First-principles data

Crystal	Space group	Case	Theory	Remark	Result
NbC	Fm-3m	Pd on C's site, rich limits set by the pure elements or spontaneous vacancies, ignoring other compounds	optB86b-vdW on r2SCAN geometries	not checked against measurements	Pd impurity formation energy in the Nb-rich limit, referenced to bulk Pd 2.97 eV; Pd impurity formation energy in the C-rich limit, referenced to bulk Pd 3.09 eV
an extra Ni atom in amorphous As2Se3	-	charge +1, Fermi level at mid-gap, mean over cells' lowest sites	r2SCAN+rVV10 on r2SCAN geometries	not checked against measurements; a learned potential made the glass; the guest binds to a flaw of the glass in some cells	solution energy with respect to elemental bulk Ni 0.10 eV; insertion energy relative to an isolated Ni atom -4.75 eV
non-crystalline GeS2	-	one Kr atom, at one cell's lowest site, centred 3.81 Å from the nearest atom of the undisturbed glass, closest contact Kr to S 3.82 Å	r2SCAN+rVV10	not checked against measurements; a learned potential made the glass	E(host + dissolved gas) − E(host) − E(free gas) -0.31 eV; solution-energy zero-point correction ΔE_ZPE 0.01 eV
an extra Ru atom in amorphous SrTiO3	-	charge +4, Fermi level at mid-gap, mean over cells' lowest sites	HSE06 on r2SCAN geometries	not checked against measurements; a learned potential made the glass	insertion energy relative to an isolated Ru atom -3.19 eV
Ti2N (dititanium nitride)	P4_2/mnm, No. 136	Zr substituting for Ti (Zr(Ti))	optB86b-vdW on r2SCAN geometries	not checked against measurements	solution energy of Zr relative to bulk Zr and bulk Ti 0.55 eV
Ta5N6	P63/mcm	Y on Ta's site, the lowest of the inequivalent sites	r²SCAN	not checked against measurements; the ideal crystal is unstable in this method	solution energy of Y relative to bulk Y and bulk Ta -1.40 eV
Ta2N (ditantalum nitride)	P-31m, No. 162	Be substituting for Ta (Be(Ta))	RPBE on r2SCAN geometries	not checked against measurements	solution energy of Be relative to bulk Be and bulk Ta 2.06 eV
an extra W atom in amorphous Ga2O3	-	charge +5, Fermi level at mid-gap, mean over cells' lowest sites	r²SCAN	not checked against measurements; a learned potential made the glass; charge or spin leaves the guest in some cells	solution energy with respect to elemental bulk W -2.48 eV; insertion energy relative to an isolated W atom -10.41 eV
W (tungsten)	Pm-3n, No. 223	Ir interstitial (Ir(i))	r²SCAN	not checked against measurements	Ir defect formation energy (reference: elemental bulk Ir) 7.00 eV
an extra V atom in amorphous Ru72B28	-	relaxed from the largest voids, mean over sites	r²SCAN	not checked against measurements; a learned potential made the glass	solution energy with respect to elemental bulk V -0.64 eV; E_sol at the saddle point of the easiest hop, referenced to bulk V 1.02 eV
RuSi	Pm-3m	Ar trapped at a vacancy of Ru, Ar next to 8 Si and 6 Ru, including the vacancy's formation, Ar taken from Ar gas, removed Ru referred to the pure element	r²SCAN	not checked against measurements	E_sol (no ZPE) 10.84 eV; E_sol (with ZPE) 10.88 eV
excess Na atom in non-crystalline GeS2	-	charge +1, Fermi level at mid-gap, mean over cells' lowest sites	DD-PBE0 on r2SCAN geometries	not checked against measurements; a learned potential made the glass; the guest binds to a flaw of the glass in some cells; the glass settled further in some cells	insertion energy relative to an isolated Na atom -2.83 eV
Ta4N5	I4/m	interstitial K	r²SCAN	not checked against measurements	K defect formation energy (reference: elemental bulk K) 4.19 eV
TaN (tantalum nitride)	P-6m2, No. 187	Sb interstitial (Sb(i))	PBEsol on r2SCAN geometries	not checked against measurements; it pushes an atom of N off its site	Sb defect formation energy (reference: elemental bulk Sb) 14.37 eV
CuAl2 (copper dialuminide)	I4/mcm, No. 140	Y substituting for Cu (Y(Cu))	PBEsol on r2SCAN geometries	not checked against measurements	solution energy of Y relative to bulk Y and bulk Cu 2.41 eV
Co interstitial in hydrogenated amorphous silicon carbonitride (a-SiCN:H, 21 at.% H)	-	charge +1, Fermi level at mid-gap, mean over cells' lowest sites	r2SCAN+rVV10 on r2SCAN geometries	not checked against measurements; the glass is a bond-switching model; the guest binds to a flaw of the glass in some cells; the glass settled further in some cells	solution energy with respect to elemental bulk Co 0.83 eV; insertion energy relative to an isolated Co atom -4.07 eV
amorphous InGaZnO4	-	one Ne atom, at one cell's lowest site, centred 1.12 Å from the nearest atom of the undisturbed glass, closest contact Ne to O 2.58 Å	r2SCAN on r2SCAN+rVV10 geometries	not checked against measurements; a learned potential made the glass; bonds of the glass change	E(host + dissolved gas) − E(host) − E(free gas) 0.62 eV
OsAl	Pm-3m, No. 221	He interstitial (He(i)), most stable site, He next to 2 Os and 4 Al, He taken from He gas	r²SCAN	not checked against measurements	E_sol (no ZPE) 4.98 eV; E_sol (with ZPE) 5.07 eV
non-crystalline Sc2O3	-	one N2 molecule, at one cell's lowest site, centred 1.81 Å from the nearest atom of the undisturbed glass, closest contact N to Sc 2.25 Å	r2SCAN+rVV10	not checked against measurements; a learned potential made the glass; bonds of the glass change; for the intact gas, which may also react with the glass	E(host + dissolved gas) − E(host) − E(free gas) 2.12 eV; solution-energy zero-point correction ΔE_ZPE 0.09 eV
NbSi2	P6222	Al on Nb's site	RPBE on r2SCAN geometries	not checked against measurements	solution energy of Al relative to bulk Al and bulk Nb 3.05 eV
TiSi (titanium monosilicide)	Pnma, No. 62	Mo interstitial (Mo(i))	RPBE on r2SCAN geometries	not checked against measurements; it pushes an atom of Si off its site	Mo defect formation energy (reference: elemental bulk Mo) 5.03 eV
W2C (ditungsten carbide)	P-31m, No. 162	K substituting for W (K(W))	optB86b-vdW on r2SCAN geometries	not checked against measurements	solution energy of K relative to bulk K and bulk W 5.13 eV
Re (rhenium)	P6_3/mmc, No. 194	one fluorine atom captured by a single vacancy, F next to 3 Re, including the vacancy's formation, F taken from HF with release of H2	PBEsol on rescaled r2SCAN geometries	not checked against measurements	E_sol (no ZPE) 4.74 eV; E_sol incl. r2SCAN ZPE 4.68 eV
an extra Ir atom in hydrogenated amorphous carbon (a-C:H) with 36% H	-	charge -1, Fermi level at mid-gap, mean over cells' lowest sites	r2SCAN+rVV10 on r2SCAN geometries	not checked against measurements; the glass is a bond-switching model; charge or spin leaves the guest in some cells	solution energy with respect to elemental bulk Ir 2.21 eV; insertion energy relative to an isolated Ir atom -5.36 eV